In the lab, TeO2 (P41212) shows a cohesive energy of 3.57 eV per atom (heats of formation). In the lab, TeO2 (phase not stated) shows a density of 5.91 g/cm³ (one of two forms listed, form not named). When TeO2 in P42/mnm is calculated with r2SCAN, the crystallographic density Dx is 6.10 g/cm³, the cohesion energy is 3.37 eV/atom and the density of states at the Fermi level is 0.026 per eV per atom. We ran r2SCAN on Lu2Sc4SiS5 in C2/m and found that its crystallographic density Dx is 5.26 g/cm³, its signed distance to the hull of all other phases (positive above) is 13 meV atom⁻¹, its cohesion energy is 5.60 eV/atom and its density of states at the Fermi level is 0.41 per eV per atom. We ran r2SCAN on Sc5Sb4Se in I4/m and found that its crystallographic density Dx is 5.37 g/cm³, its signed distance to the hull of all other phases (positive above) is 7 meV atom⁻¹ and its density of states at the Fermi level is 0.26 per eV per atom. We ran r2SCAN on Fe5O8 in R-3m and found that its crystallographic density Dx is 4.85 g/cm³, its signed distance to the hull of all other phases (positive above) is 76 meV atom⁻¹, its cohesion energy is 5.09 eV/atom and its density of states at the Fermi level is 0.08 per eV per atom. We ran r2SCAN on TiSn6O8 in F-43m and found that its crystallographic density Dx is 4.87 g/cm³, its signed distance to the hull of all other phases (positive above) is 69 meV atom⁻¹ and its cohesion energy is 4.85 eV/atom. When PdPtZn2 in P4/mmm is calculated with r2SCAN, the crystallographic density Dx is 12.80 g/cm³, the signed distance to the hull of all other phases (positive above) is 9 meV atom⁻¹, the cohesion energy is 3.80 eV/atom and the density of states at the Fermi level is 0.19 per eV per atom. When VOF4 in P21/m is calculated with r2SCAN+U+rVV10, the crystallographic density Dx is 3.02 g/cm³ and the signed distance to the hull of all other phases (positive above) is 77 meV atom⁻¹. When Cs2CdSiSe4 in Pca21 is calculated with r2SCAN+rVV10, the crystallographic density Dx is 4.63 g/cm³, the signed distance to the hull of all other phases (positive above) is 29 meV atom⁻¹ and the cohesion energy is 3.36 eV/atom. We ran r2SCAN on MgHf5N6 in C2/m and found that its crystallographic density Dx is 12.17 g/cm³, its signed distance to the hull of all other phases (positive above) is 22 meV atom⁻¹, its cohesion energy is 7.02 eV/atom and its density of states at the Fermi level is 0.23 per eV per atom. We ran r2SCAN on Ni9In7Ga2 in P-62m and found that its crystallographic density Dx is 8.33 g/cm³, its signed distance to the hull of all other phases (positive above) is 15 meV atom⁻¹, its cohesion energy is 3.82 eV/atom and its density of states at the Fermi level is 0.43 per eV per atom. When HgZn3S4 in P-43m is calculated with r2SCAN+rVV10, the crystallographic density Dx is 5.24 g/cm³, the signed distance to the hull of all other phases (positive above) is 27 meV atom⁻¹ and the cohesion energy is 3.01 eV/atom. When Nb2CS2 in R-3m is calculated with r2SCAN, the crystallographic density Dx is 5.24 g/cm³, the signed distance to the hull of all other phases (positive above) is 36 meV atom⁻¹, the cohesion energy is 6.31 eV/atom and the density of states at the Fermi level is 0.31 per eV per atom. When In2O3 (R-3c) is measured, the density is 7.31 g/cm³ (corundum type, calculated from cell). When In2O3 (cubic, Ia-3) is measured, the cohesive energy is 4.4626 eV per atom (0 K). We ran r2SCAN on corundum-type In2O3 in R-3c and found that its crystallographic density Dx is 7.23 g/cm³, its signed distance to the hull of all other phases (positive above) is 21 meV atom⁻¹ and its cohesion energy is 4.49 eV/atom. We ran r2SCAN+rVV10 on ScMgRuB6 in Pbam and found that its crystallographic density Dx is 4.67 g/cm³, its signed distance to the hull of all other phases (positive above) is -28 meV atom⁻¹, its cohesion energy is 6.19 eV/atom and its density of states at the Fermi level is 0.12 per eV per atom. We ran r2SCAN on V2BeSi3 in C2221 and found that its crystallographic density Dx is 4.47 g/cm³, its signed distance to the hull of all other phases (positive above) is 128 meV atom⁻¹, its cohesion energy is 4.86 eV/atom and its density of states at the Fermi level is 0.40 per eV per atom. We ran r2SCAN on ThRu4P12 in Im-3 (no spin) and found that its crystallographic density Dx is 6.37 g/cm³ and its cohesion energy is 5.00 eV/atom.